Task: estimate the r²SCAN+rVV10 result for trigonal F6Hg3SnTe2 (P-3m1, #164).
Answer: energy separation ΔE to the next valence band 0.00 eV

Task: estimate the r²SCAN+U result for rhombohedral F6NiPd (R-3, #148).
Answer: C15 1.8 GPa